Q: What does PBEsol give for tetragonal thorium diantimonide in P4/nmm, no. 129 (+1.5% biaxial strain in the (110) plane, other dimensions held) (remark: without LO-TO splitting)?
A: The top zone-centre optical mode is 142 cm-1.

Task: estimate the PBE result for trigonal CN₂Ti₃ in P-3m1, no. 164 (+0.5% biaxial strain in the (0001) plane) (remark: without LO-TO splitting).
Answer: top zone-centre optical mode 636 cm-1

Task: estimate the PBEsol result for AuCu3-type In₃Sc (-3.6% uniaxial strain along [111], other dimensions held) (remark: without LO-TO splitting).
Answer: top zone-centre optical mode 216 cm-1

Task: estimate the PBEsol result for hexagonal close-packed zirconium (remark: without LO-TO splitting).
Answer: top zone-centre optical mode 162 cm-1

Q: What does PET-OMAD-S (machine-learned potential) give for alpha-Ti in P63/mmc (remark: without LO-TO splitting)?
A: The top zone-centre optical mode is 225 cm-1.

Task: estimate the PBEsol result for an isolated sheet of germanium selenide (+2.4% uniaxial strain along a shortest lattice vector) (remark: without LO-TO splitting).
Answer: top zone-centre optical mode 242 cm-1

Task: estimate the PBE result for In2AlP2Sb in I-4m2 (-0.75% biaxial strain in the (001) plane) (remark: without LO-TO splitting).
Answer: top zone-centre optical mode 369 cm-1

Task: estimate the PBEsol result for trigonal Cd₃Se₂Te in P3m1, no. 156 (+2% biaxial strain in the (0001) plane) (remark: without LO-TO splitting).
Answer: top zone-centre optical mode 185 cm-1